crystal & symmetry & case & theory & remark & result \\
\hline
tetragonal Cu2LaO2Se2Y & P4mm, tetragonal & - & r²SCAN & signs depend on the cell's orientation & piezoelectric strain coefficient (d15) -33.7 pC/N; piezoelectric strain coefficient (d31) -2.0 pC/N; piezoelectric strain coefficient (d33) 2.5 pC/N \\
orthorhombic O20Sn7Ti3 & Cmmm, orthorhombic & p-type conduction & r2SCAN + SOC & - & highest power factor over relaxation time (300 K) 4.1 ×10¹⁰ W/(m K² s); highest power factor over relaxation time (600 K) 11 ×10¹⁰ W/(m K² s); highest power factor over relaxation time (900 K) 18 ×10¹⁰ W/(m K² s) \\
orthorhombic Al2Ba3Si2 & Immm, orthorhombic & - & r²SCAN & - & superconducting temperature at other mu star (0.10) 0.15 K; superconducting temperature at other mu star (0.16) 0.00 K \\
cubic C3H3MnNaO6 & P213, cubic & - & r2SCAN+U+rVV10 and HSE06 & - & largest longitudinal e 0.10 C/m²; largest longitudinal d 6.2 pC/N; largest shear d 10.8 pC/N; size of hydrostatic d 0.0 pC/N; largest longitudinal g 168 mV m/N; largest thickness coupling k2 1.1 % \\
tetragonal PS4Sm & I41/acd, tetragonal & at 600 K & r²SCAN & - & frequency below which heat is carried in 100 nm grains (50%) 36 cm-1; frequency below which heat is carried in 100 nm grains (90%) 70 cm-1 \\
melilite-type Be2Ho2O7Si & - & - & r²SCAN & - & rms displacement at 298 K (Ho, c) 0.064 Å; rms displacement at 298 K (Ho, perpendicular to c) 0.060 Å; rms displacement at 298 K (Be, c) 0.066 Å; rms displacement at 298 K (Be, perpendicular to c) 0.070 Å; rms displacement at 298 K (Si, c) 0.057 Å; rms displacement at 298 K (Si, perpendicular to c) 0.054 Å \\
Sr3Al2MoO9 & P-3m1 & holes & r2SCAN + SOC & - & Seebeck coefficient at 300 K (doping 1e+18 per cm³) 598 μV/K; Seebeck coefficient at 300 K (doping 1e+19 per cm³) 402 μV/K; Seebeck coefficient at 300 K (doping 1e+20 per cm³) 227 μV/K; Seebeck coefficient at 300 K (doping 1e+21 per cm³) 127 μV/K \\
KAlTe2 & I4/mcm & - & r2SCAN+rVV10 & - & highest phonon frequency 361 cm-1; mean phonon frequency 142 cm-1; Debye temperature of the mean phonon frequency 273 K; widest phonon gap 104 cm-1; zero point energy 26.5 meV/atom; isochoric specific heat at 298 K 0.294 J/(g K) \\